DFT results

At the DFT (r2SCAN) level, Nd2Cu2Cd (P4/mbm) shows a real part of the relative permittivity at 633 nm of -3.5 and an imaginary permittivity ε″ at 633 nm of 12. According to DFT (r2SCAN), SrAu9Sn2 (R-3m, #166) has a real part of the relative permittivity at 633 nm of -8.8 and an imaginary permittivity ε″ at 633 nm of 15. According to DFT (r2SCAN), Ti6BBi2 (P-62m, #189) has a real part of the relative permittivity at 633 nm of -1.2 and an imaginary permittivity ε″ at 633 nm of 18. According to DFT (r2SCAN), Sc2MgIn2 (P4/mbm, #127) has a real part of the relative permittivity at 633 nm of -5.4 and an imaginary permittivity ε″ at 633 nm of 11. According to DFT (r2SCAN), La2PdGa7 (P4mm, #99) has a real part of the relative permittivity at 633 nm of -4.8 and an imaginary permittivity ε″ at 633 nm of 28. At the DFT (r2SCAN) level, Ni3Pt2Au (P4/mmm, #123) shows a real part of the relative permittivity at 633 nm of -15 and an imaginary permittivity ε″ at 633 nm of 19. At the DFT (r2SCAN) level, Hf2IrAu3 (P4mm, #99) shows a real part of the relative permittivity at 633 nm of 15 and an imaginary permittivity ε″ at 633 nm of 14. According to r2SCAN+rVV10, RbCuPtSe3 (P21/m, #11) has a real part of the relative permittivity at 633 nm of 5.8 and an imaginary permittivity ε″ at 633 nm of 10. According to DFT (r2SCAN), YScAuIn (F-43m) has a real part of the relative permittivity at 633 nm of 2.6 and an imaginary permittivity ε″ at 633 nm of 13. According to DFT (r2SCAN), Zr6N5 (C2/m) has a real part of the relative permittivity at 633 nm of -15 and an imaginary permittivity ε″ at 633 nm of 24. According to DFT (r2SCAN), AgGa4Al3 (C2/m, #12) has a real part of the relative permittivity at 633 nm of -44 and an imaginary permittivity ε″ at 633 nm of 27. At the DFT (r2SCAN) level, MoNiRhPt (I-4m2, #119) shows a real part of the relative permittivity at 633 nm of 13 and an imaginary permittivity ε″ at 633 nm of 44.